Simulation summary

crystal  space group  system  functional  result  experiment
CoPdGe  P-62m  -  r2SCAN  largest atomic moment 1.52 μB; magnetisation 0.00 T; size of the spin polarisation at Fermi level 0.00 %; lead of parallel spins over the best other order -25 meV per magnetic atom  -
Zr3BN5  C2/m, #12  -  r2SCAN  volume 11.8 Å³ per atom  -
InRuAs2  Pmn21, #31  -  r²SCAN+rVV10  volume 19.3 Å³ per atom  -
rock-salt CaSe  Fm-3m, #225  -  diffusion Monte Carlo on cohesion (with LDA's fixed nodes)  cohesive energy by diffusion Monte Carlo 4.56 eV per atom  cohesive energy = 776 kJ/mol (heats of formation)
XA-type AlFeV2  -  double counting: fixed, bands: r2scan, kelvin: 600  r²SCAN+DMFT at 600 K with a fixed double counting, paramagnetic  paramagnet's gap by DMFT 0.0 eV; paramagnet's largest lasting local moment along one axis by DMFT 1.64 μB; largest instantaneous local moment along one axis by DMFT 2.36 μB  -
Cu2Sr3O4  Pmmn, #59  nonmagnetic calculation  r2SCAN  density 5.55 g/cm³; cohesive energy 4.86 eV/atom; states at Fermi level 0.139 per eV per atom  -
BaTi3Ga5  C2/m  -  r2SCAN  density 5.94 g/cm³; cohesive energy 3.85 eV/atom; states at Fermi level 0.509 per eV per atom  -
WVCoN4  I-4, #82  -  r2SCAN  largest atomic moment 2.08 μB; magnetisation 0.26 T; size of the spin polarisation at Fermi level 97 %; lead of parallel spins over the best other order 25 meV per magnetic atom  -
SmPtGeBr7  C2/m  -  r²SCAN+rVV10  formation energy -1.16 eV per atom  -
NbRhO4  P21212, #18  -  r2SCAN  volume 11.0 Å³ per atom  -
Ti2MnGeO6  P-3, #147  -  r²SCAN+U  density 4.15 g/cm³; energy above competing phases 53 meV/atom  -
HfTi2Cr3Ge3  Amm2  (131) surface  r2SCAN  surface energy 1.82 J/m²  -
VYSi  P4/nmm, #129  -  r2SCAN  largest atomic moment 0.21 μB; magnetisation 0.12 T; size of the spin polarisation at Fermi level 35 %; lead of parallel spins over the best other order 7 meV per magnetic atom  -
Cs5Li3Al6TiF30  Cm  -  r2SCAN  volume 15.4 Å³ per atom  -
NaTlRhMo2O3(PO4)3  P21/m  -  r²SCAN+U  shear modulus 62 GPa; Young's modulus 160 GPa  -
Au3SeF  P-1, #2  -  r²SCAN+rVV10  density 12.07 g/cm³; energy above competing phases 51 meV/atom; cohesive energy 3.44 eV/atom; states at Fermi level 0.14 per eV per atom  -
NiPdF4  P21/c  -  r2SCAN  computed band gap 1.73 eV  -
K2SiC23NPF12  P1, #1  -  r²SCAN+rVV10  bulk modulus 85 GPa  -
Ti2Se5  Cmcm, #63  -  r²SCAN+rVV10  formation energy -1.04 eV per atom  -
Ta4Os14Th11B2O20  P4/mmm, #123  temperature: 1200  PET-MAD, by classical dynamics at 300 K  linear thermal expansion at 300 K in dynamics under a universal potential 9.0 10⁻⁶/K  -
ScYSr3As4  P21/m, #11  -  r2SCAN  volume 29.0 Å³ per atom  -
Pd3Dy2Sb4  P4mm, #99  nonmagnetic calculation  r²SCAN+rVV10  formation energy -0.79 eV per atom  -
stannite Cu2HgSiTe4  I-42m  (001) surface  r²SCAN+rVV10  surface energy 0.45 J/m²  -
CuBS2  P63/m  -  r2SCAN  magnetic moment 0.00 μB per atom  -